{"compound": "saddle point for the gas-phase MoO2Cl2 + NH3 → Mo(NH2O)(OH)Cl2 addition", "system": "S = 0 pathway, step 2 of 2", "method": "ωB97X-D3(BJ)", "remark": "spin-contaminated", "hydrogen–nitrogen distance for the bond that the reaction cleaves [Å]": 1.23, "Mayer bond order for the hydrogen–nitrogen bond that undergoes cleavage in the reaction": 0.58, "hydrogen–oxygen distance for the bond that the reaction forms [Å]": 1.28, "Mayer bond order of the H–O bond formed in the reaction": 0.41, "nitrogen–oxygen distance for the bond that the reaction forms [Å]": 1.40, "Mayer bond order of the N–O bond formed in the reaction": 1.02}
{"compound": "reactant complex of the gas-phase reaction HN(CH3)2 + SiCl(OSiH3)3 → HCl + Si(OSiH3)3(N(CH3)2)", "system": "singlet; second reactant: a molecular model of a chloride; surface modeled: silica", "method": "ωB97X-D3(BJ)", "hydrogen–nitrogen distance for the bond that the reaction cleaves [Å]": 1.01, "Mayer bond order for the hydrogen–nitrogen bond that undergoes cleavage in the reaction": 0.95, "silicon–chlorine distance for the bond that the reaction cleaves [Å]": 2.05, "Mayer bond order for the silicon–chlorine bond that undergoes cleavage in the reaction": 1.12, "hydrogen–chlorine distance for the bond that the reaction forms [Å]": 2.85, "Mayer bond order of the H–Cl bond formed in the reaction": 0.00}
{"compound": "saddle point for the gas-phase MoO2I2 + NH3 → MoO(NH2)(OH)I2 addition", "system": "on the singlet potential energy surface", "method": "ωB97X-D3(BJ)", "H-N distance (breaking bond) [Å]": 1.43, "bond order (Mayer) of the H–N bond undergoing cleavage": 0.29, "distance between the Mo and N atoms of the bond being made [Å]": 2.16, "MBO of the forming Mo–N bond": 0.81, "distance between the H and O atoms of the bond being made [Å]": 1.11, "MBO of the forming H–O bond": 0.61}
{"compound": "product complex of the gas-phase protolysis Ti(N(CH3)2)4 + NH3 → Ti(N(CH3)2)3(NH2) + HN(CH3)2", "system": "spin multiplicity 1", "method": "ωB97X-D3(BJ)", "hydrogen–nitrogen distance for the bond that the reaction forms [Å]": 1.01, "Mayer bond order of the H–N bond formed in the reaction": 0.95}
{"compound": "complex formed between C6H5NH2 and SiF(OSiH3)3 in the gas phase before they react to yield HF and Si(OSiH3)3(NHC6H5)", "system": "singlet; second reactant: a molecular model of a fluoride; surface modeled: silica", "method": "ωB97X-D3(BJ)", "hydrogen–nitrogen distance for the bond that the reaction cleaves [Å]": 1.01, "Mayer bond order for the hydrogen–nitrogen bond that undergoes cleavage in the reaction": 0.96, "silicon–fluorine distance for the bond that the reaction cleaves [Å]": 1.59, "Mayer bond order for the silicon–fluorine bond that undergoes cleavage in the reaction": 1.14, "hydrogen–fluorine distance for the bond that the reaction forms [Å]": 2.39, "Mayer bond order of the H–F bond formed in the reaction": 0.00}
{"compound": "product complex of the gas-phase reaction Si(CH3)3(NHSi(CH3)3) + Si(OH)(OSiH3)3 → Si(CH3)3(OSi(OSiH3)3) + Si(CH3)3(NH2)", "system": "singlet; second reactant: a molecular model of a lone silanol; surface modeled: silica", "method": "ωB97X-D3(BJ)", "hydrogen–nitrogen distance for the bond that the reaction forms [Å]": 1.01, "Mayer bond order of the H–N bond formed in the reaction": 0.94}
{"compound": "gas-phase reaction HN(CH3)2 + Si(O)(OSiH3)2 → Si(OH)(OSiH3)2(N(CH3)2)", "system": "second reactant: a molecular model of a silanone, which is an Si=O; surface modeled: silica", "method": "ωB97X-D3(BJ)", "r(H···N) in the product (cleaved bond) [Å]": 2.97, "MBO of the broken H–N bond in the product": 0.00, "length of the newly formed H–O bond in the product [Å]": 0.96, "MBO of the newly formed H–O bond in the product": 0.93, "length of the newly formed Si–N bond in the product [Å]": 1.69, "MBO of the newly formed Si–N bond in the product": 1.22}
{"compound": "reactant complex of the gas-phase protolysis Cu(iPr-amd) + HCl → CuCl + HiPr-amd", "system": "singlet; HiPr-amd: N,N'-diisopropylacetamidine, iPr-amd: N,N'-diisopropylacetamidinate", "method": "ωB97X-D3(BJ)", "hydrogen–nitrogen distance for the bond that the reaction forms [Å]": 4.06, "Mayer bond order of the H–N bond formed in the reaction": 0.00}
{"compound": "transition state of the gas-phase reaction Si(CH3)3(N(CH3)2) + SiH3NHSiH3 → Si(CH3)3(N(SiH3)2) + HN(CH3)2", "system": "singlet path; second reactant: a molecular model of an imide bridge; surface modeled: silicon nitride", "method": "ωB97X-D3(BJ)", "distance between the H and N atoms of the bond being made [Å]": 1.03, "MBO of the forming H–N bond": 0.87}